Computed values

When Sc at the Hf position in HfO2 (space group Pca21, No. 29) (charge 0, spin 1/2, about C1 symmetry, nucleus: Hf with 7 O at 2.03 to 2.24 Å, 2.24 Å from the atom with the most spin) is calculated with HSE (remark: a lower, rearranged state exists; the electron may be partly the host's own; the isotropic part lacks core polarization), the ¹⁷⁷Hf Fermi contact hyperfine interaction is -15.4 MHz and the dipolar ¹⁷⁷Hf hyperfine coupling constant T (A∥ = a_iso + 2T) is 0.32 MHz. We ran r²SCAN on S on O's site next to interstitial Li in α-quartz SiO2 (space group P3221) (net spin 1 μB at charge 0 and 0 μB at charge -1) (remark: one charge is never the lowest (negative U); such energies were too low in their lab check) and found that its vertical emission energy for radiative capture of an electron by the defect in charge state 0 is 0.22 eV, its E_opt (vertical), electron photoionization to the conduction band from charge -1 is 4.01 eV, its vertical photoluminescence energy for hole capture at charge -1 is 2.60 eV and its vertical photoionization energy for hole emission from charge state 0 is 6.39 eV.